At the r2SCAN+rVV10 level, HCl adsorbed on bare 4H-SiC(11-20) (coverage 0.93 per nm², intact) (remark: at best metastable, as a reacted form is lower in r2SCAN+rVV10) shows a shortest bond from adsorbate Cl to surface Si of 2.49 angstrom and a largest Δr(Cl–H) upon adsorption of 0.016 angstrom.